DFT results

With GAM, we obtain for Ti4TaN4 in I4/m a density of states N(E) averaged over approximately EF ± 0.2 eV of 0.426 states/eV per atom. With DFT-r2SCAN, we obtain for the (110) facet of γ-Ni (film thickness 3.7 Å) a density of states N(E) averaged over approximately EF ± 0.2 eV of 1.258 states/eV per atom, a spin polarization P close to the Fermi level of -76.19 % and a maximum site-projected spin moment of 0.843 μB. With DFT-r2SCAN, we obtain for the (100) facet of strontium palladium silicide (SrPdSi3) in I4mm, #107 (film thickness 10.7 Å) (remark: doubtful) a density of states N(E) averaged over approximately EF ± 0.2 eV of 0.355 states/eV per atom. Calculations on Hf2TaSe6 in R-3 with r2SCAN+rVV10 yield a density of states N(E) averaged over approximately EF ± 0.2 eV of 0.403 states/eV per atom. Calculations on a 2D form of titanium vanadium tin sulfide (TiVSn2S8) in P2/m, #10 (2L) with rVV10 yield a density of states N(E) averaged over approximately EF ± 0.2 eV of 0.325 states/eV per atom, a spin polarization P close to the Fermi level of 21.89 % and a maximum site-projected spin moment of 0.165 μB. Calculations on the (010) facet of hafnium tantalum niobium carbide (HfTa2Nb2C5) in C2/m, #12 (film thickness 9.0 Å) with DFT-PBEsol yield a density of states N(E) averaged over approximately EF ± 0.2 eV of 0.301 states/eV per atom. Calculations on Sc2SiSe in Cmcm, #63 with DFT-PBEsol yield a density of states N(E) averaged over approximately EF ± 0.2 eV of 0.473 states/eV per atom. With DFT-r2SCAN, we obtain for the (110) facet of TiCoNiGa intermetallic in F-43m, #216 (film thickness 4.1 Å) a density of states N(E) averaged over approximately EF ± 0.2 eV of 0.594 states/eV per atom, a spin polarization P close to the Fermi level of -10.42 % and a maximum site-projected spin moment of 0.874 μB. With DFT-PBEsol, we obtain for SrCa2Au intermetallic in P4mm, #99 a density of states N(E) averaged over approximately EF ± 0.2 eV of 0.887 states/eV per atom, a ⟨vF⟩ of 3.465 10⁵ m/s, a GH of 12.76 GPa, a Young's modulus (Voigt–Reuss–Hill average) of 32.90 GPa, a C11 of 51.11 GPa and a C12 of 14.37 GPa. Calculations on the (100) surface of ZrRuPdGa in I-4m2 (4.2 Å film) with r2SCAN+D3(BJ)-ATM yield a density of states N(E) averaged over approximately EF ± 0.2 eV of 0.625 states/eV per atom. With DFT-PBEsol, we obtain for the (110) surface of TaZn8 in I4/mmm (11.6 Å film) a density of states N(E) averaged over approximately EF ± 0.2 eV of 0.366 states/eV per atom. With DFT (LDA), we obtain for the (0001) facet of Pd2Sn3 intermetallic in P63/mmc, #194 (film thickness 13.0 Å) (remark: doubtful) a density of states N(E) averaged over approximately EF ± 0.2 eV of 0.443 states/eV per atom. Calculations on the (001) surface of Ni4CuSe8 in F-43m (14.8 Å film) with HSE12 yield a density of states N(E) averaged over approximately EF ± 0.2 eV of 0.177 states/eV per atom. With PBEsol+SOC, we obtain for the (101) surface of BaIr2B2 in I4/mmm (7.4 Å film) a density of states N(E) averaged over approximately EF ± 0.2 eV of 0.511 states/eV per atom. Calculations on TiNb4 intermetallic in C2/m, #12 with optB86b-vdW yield a density of states N(E) averaged over approximately EF ± 0.2 eV of 1.514 states/eV per atom. With HISS, we obtain for InGa3N3As in Cm, #8 a density of states N(E) averaged over approximately EF ± 0.2 eV of 0.018 states/eV per atom. Calculations on Mo2GeSi3 in P4mm with mBEEF yield a density of states N(E) averaged over approximately EF ± 0.2 eV of 0.074 states/eV per atom. With r2SCAN+SOC, we obtain for the (100) facet of Nb8Ir intermetallic in I4/mmm, #139 (film thickness 4.8 Å) a density of states N(E) averaged over approximately EF ± 0.2 eV of 1.010 states/eV per atom. Calculations on the (110) facet of platinum gallium germanide (PtGaGe) in F-43m, #216 (film thickness 10.5 Å) with DFT (LDA) (remark: doubtful) yield a density of states N(E) averaged over approximately EF ± 0.2 eV of 0.404 states/eV per atom. Calculations on the (11-20) facet of titanium tin nitride (Ti2SnN) in R3m, #160 (film thickness 4.6 Å) with DFT-r2SCAN yield a density of states N(E) averaged over approximately EF ± 0.2 eV of 0.633 states/eV per atom. Calculations on the (11-20) surface of Ti2PtNiAl2 in P-6m2 (4.3 Å film) with DFT-HSE06 yield a density of states N(E) averaged over approximately EF ± 0.2 eV of 0.742 states/eV per atom. With DFT-PBEsol, we obtain for AuGa2 intermetallic in Fm-3m, #225 a density of states N(E) averaged over approximately EF ± 0.2 eV of 0.309 states/eV per atom and a ⟨vF⟩ of 11.25 10⁵ m/s. With DFT (LDA), we obtain for the (11-20) facet of Sc4Pt2AuAg intermetallic in R-3m, #166 (film thickness 11.7 Å) a density of states N(E) averaged over approximately EF ± 0.2 eV of 0.764 states/eV per atom. Calculations on the (001) facet of copper zirconium telluride (Cu2ZrTe3) in C2/m, #12 (film thickness 21.4 Å) with BEEF-vdW yield a density of states N(E) averaged over approximately EF ± 0.2 eV of 0.088 states/eV per atom.